Calculated properties

At the r²SCAN+rVV10 level, an F atom (bonded to Si; one of 4 alike) of intact adsorbed SiF4 on (0001) face of wurtzite-structure ZnO after hydroxylation, carrying 5.6 OH bridges per nm² (coverage = 0.92/nm2) (remark: the slab has an unscreened polarization field; a bond of the surface opens) shows a bond length F-Si of 1.58 Å and a height above the adsorbate-free surface's top heavy atom of 2.7 Å.

At the PBEsol at r²SCAN's lattice level, F on O's site next to a vacancy of Si in Si2N2O [Cmc21] (charge -2, C1 symmetry) shows a bond length F-Si (at the defect) of 1.589 Å.